First-principles data

Q: What does PBEsol, at 300 K with vibrations give for L21 AlNi2Zr?
A: The volume at 300 K with vibrations by PBEsol is 14.05 Å³ per atom.

Task: estimate the r²SCAN result for AgSe2Y (P3m1).
Answer: magnetic moment 0.00 μB/atom

Q: What does Boltzmann equation in PET-MAD (on a structure that the potential relaxed and DFT didn't) give for KNaS (P4/nmm) (temperature: 300)?
A: The free path beyond which half of the heat is carried at 300 K by the Boltzmann equation in a learned potential is 10.1 nm.

Q: What does PET-OMat, Reuss's bound at 300 K (on a structure that the potential relaxed and DFT didn't) give for AsSc (Fm-3m)?
A: The Reuss bulk modulus at 300 K by a learned potential is 80 GPa.

Q: What does r²SCAN give for HgPt (P4/mmm)?
A: The formation energy is -0.01 eV/atom.

Q: What does r2SCAN+rVV10 give for Ag2KSe4Ta (Ama2)?
A: The formation energy is -0.73 eV/atom.

Task: estimate the r2SCAN+rVV10 result for Ba2BiBr (R-3m).
Answer: magnetic moment 0.00 μB/atom

Q: What does PET-OMAD, quasi-harmonic to first order, on a structure that the potential relaxed and DFT didn't give for NbRuSb (F-43m)?
A: The mean linear thermal expansion at 300 K by a learned potential is 8.0 10⁻⁶/K, the mean linear thermal expansion from 300 to 1000 K by a learned potential is 8.4 10⁻⁶/K, the mean Grüneisen parameter at 300 K by a learned potential is 1.96, the thermal pressure coefficient at 300 K by a learned potential is 3.97 MPa/K, the thermal expansion along a at 300 K by a learned potential is 8.0 10⁻⁶/K and the thermal expansion along b at 300 K by a learned potential is 8.0 10⁻⁶/K.